Simulation summary

compound & functional & net spin moment with SOC [μB per formula unit] \\
\hline
6R-TaS2 & r2SCAN+rVV10 & 0.15 \\